{"compound": "Cs2F6TlV", "system": "film, in (110) orientation,, about 13 Å thick, with H for the outermost F", "method": "r²SCAN", "remark": "doubtful: the cell isn't fully relaxed", "magnetization M [μB per atom]": 0.20}
{"compound": "CoRh", "space_group": "P4/mmm, no. 123", "method": "PET-OMat-S (machine-learned potential)", "G_VRH [GPa]": 118.7, "aggregate Young's modulus Y (VRH) [GPa]": 225.0, "elastic tensor component C11 [GPa]": 246.0, "elastic tensor component C12 [GPa]": -87.35, "elastic tensor component C13 [GPa]": 30.33, "elastic tensor component C33 [GPa]": 179.3}
{"compound": "Mo8NbTa2", "space_group": "C2/m, no. 12", "system": "(100) surface, 7.8 Å film", "method": "MVS", "workfunction [eV]": 4.08}
{"compound": "Hf2Ru", "space_group": "P4/mmm, no. 123", "system": "(101) surface, 12.3 Å film", "method": "HSE06", "workfunction [eV]": 3.77}